Calculated properties

Formula, Symmetry, Theory, Result
Ca6Tc2N6H, R-3, r2SCAN, Ca-site Vzz 3.67 ×10²¹ V/m²; (Vxx − Vyy)/Vzz at the Ca site 0.36; size of the Ca NMR quadrupolar coupling CQ 3.62 MHz; highest nuclear quadrupole resonance frequency of calcium 0.766 MHz; Tc-site Vzz 6.72 ×10²¹ V/m²; (Vxx − Vyy)/Vzz at the Tc site 0.00
Sc3Pd4Sn4, No. 71, r2SCAN, average interband ε₂ between 800 and 2500 nm 27
Sr2FeO3F, P4/nmm, r2SCAN+U, magnetization M 0.00 μB per atom
FeVSe4, No. 8, r2SCAN+rVV10, density of states at the Fermi energy 0.28 per eV per atom
Na2UPo3, C2/m, r2SCAN+rVV10, average Bader volume of Na 10.4 Å3; average Bader volume of U 24.2 Å3; average Bader volume of Po 53.3 Å3
CuC4ONH7Cl, C2/m, r2SCAN+rVV10 shifted to the HSE06 gap, refractive index at 589 nm at 10° to the c axis 1.67; refractive index along the b axis at 589 nm 1.67; principal refractive index at 589 nm (axis close to the bc-plane normal) 1.91
LaAcAs2, No. 166, r2SCAN+rVV10, electron DOS mass mde 0.51 mₑ; electron effective density of states (Nc) at 300 K 9.2e+18 per cm³; energy difference between the first and second conduction bands 2.42 eV; effective hole mass 0.36 mₑ; hole density-of-states effective mass 0.89 mₑ; valence-band effective DOS at 300 K 2.1e+19 per cm³
Y2IrGe, P21/m, r2SCAN, occupation n_4p per Ge atom 3.1; occupied Ge 4p band centre relative to EF -2.41 eV
Sr2NiPd3As4, No. 115, HSE06, theoretical electronic band gap 0.00 eV
Ca3Rh2Pd2As4, No. 164, r2SCAN, intraband plasma frequency 4.63 eV; rms Fermi velocity ⟨v_F²⟩^(1/2) 5.79 ×10⁵ m/s; product of resistivity and mean free path 15.7 ×10⁻¹⁶ Ω m²; lowest free-carrier plasma energy 0.63 eV; Drude plasma energy (maximum over directions) 5.66 eV; product of bulk resistivity and mean free path (ρ0λ) along the optimal axis 10.7 ×10⁻¹⁶ Ω m²
Li2B6O9F2, No. 9, r2SCAN + spin-orbit coupling, spin splitting of the valence band 0.00 meV; conduction-band spin splitting 0.00 meV
ZrTiSn, No. 139, r2SCAN, occupation n_5p per Sn atom 3.2; occupied Sn 5p band centre relative to EF -2.66 eV
Na2RhNpSe4, No. 10, r2SCAN, V/N 23.2 Å3/atom
Y3Te2S2, No. 12, r2SCAN+rVV10, B0 57 GPa
Rh12Si5, No. 87, r2SCAN, V/N 13.5 Å3/atom
K3NS2O6·H2O, No. 2, r2SCAN, E_hull 92 meV per atom; atomization energy per atom 4.08 eV/atom; density ρ 2.46 g/cm^3
VNiPd4, No. 12, r2SCAN, V/N 14.1 Å3/atom
CrRhAsO6, No. 163, HSE06, theoretical electronic band gap 0.22 eV
Na2MnH9, P-62m, HSE06, theoretical electronic band gap 5.25 eV
Ba12Pd5Au, No. 12, r2SCAN+rVV10, heat of formation -0.43 eV/atom
LaPdAl2, Cmcm, r2SCAN, L* 80; CIELAB a* 0.00; color parameter b* 5; CIELAB chroma C* 5
KBe2VF8, No. 148, r2SCAN+U shifted to the HSE06 gap, long-wavelength index of refraction 1.41; electronic dielectric constant 1.99; real refractive index (589 nm) 1.42; Δn (long-wavelength limit) 0.003; birefringence at a wavelength of 589 nm 0.004; νd 85
LaHfN2, No. 166, r2SCAN, PDOS(EF) of lanthanum 5d orbitals per eV per atom of La 0.58; PDOS(EF) of lanthanum 4f orbitals per eV per atom of La 0.10; PDOS(EF) of hafnium 5d orbitals per eV per atom of Hf 0.19; PDOS(EF) of nitrogen 2p orbitals per eV per atom of N 0.079
SrScInCl6, P-31c, r2SCAN+rVV10, Sr-site Vzz 3.21 ×10²¹ V/m²; (Vxx − Vyy)/Vzz at the Sr site 0.00; size of the Sr NMR quadrupolar coupling CQ 23.7 MHz; highest nuclear quadrupole resonance frequency of strontium 3.95 MHz; Sc-site Vzz -0.054 ×10²¹ V/m²; (Vxx − Vyy)/Vzz at the Sc site 0.00
ordered BiSb0.5As0.5, No. 166, HSE06, theoretical Eg^SOC 0.00 eV
MnRhTiSe4, Cm, r2SCAN, occupation n_4p per Se atom 4.6; occupied Se 4p band centre relative to EF -4.05 eV
SrPd4Al8, I4/mmm, r2SCAN, size of the Pd NMR quadrupolar coupling CQ 85.1 MHz; highest nuclear quadrupole resonance frequency of palladium 25.3 MHz
Pd3CuZn4, No. 123, r2SCAN, real dielectric function ε1(633 nm) -11; dielectric loss factor ε″ at 633 nm wavelength 7.9
Y2HgOsO8, Cmmm, r2SCAN + spin-orbit coupling, r²SCAN energy gap with spin-orbit interaction 0.61 eV
Cr3Rh13, No. 38, r2SCAN, density of states at the Fermi energy 0.94 per eV per atom
La2ScAg3Sn4, No. 115, r2SCAN, density of states at the Fermi energy 0.23 per eV per atom
LaNi2SnSb, No. 129, r2SCAN, Fermi-level DOS including spin-orbit effects 0.47 per eV per atom